DFT results

Calculations on Ga2In2S2TeSe in P31m, No. 157 with DFT (LDA) (remark: doubtful: it includes the strain energy of another functional's geometry) yield a mixing energy relative to InGaSSe and InGaSTe in the P-6m2 structure of 1.123 meV atom⁻¹.
With DFT (LDA), we obtain for Ga6In6S6Te5Se in P31m, No. 157 (remark: doubtful: it includes the strain energy of another functional's geometry) a mixing energy relative to InGaSSe and InGaSTe in the P-6m2 structure of -0.038 meV atom⁻¹.